According to PBEsol+U, CaO4Pu (space group R-3m) (remark: doubtful) has a density of states within about 0.2 eV of the Fermi level of 0.244 states/eV per atom and a spin polarisation near the Fermi level of 100 %. At the r2SCAN+SOC level, the (0001) surface of Pt3Sn (space group P63/mmc) (9.2 Å film) shows a density of states within about 0.2 eV of the Fermi level of 0.649 states/eV per atom.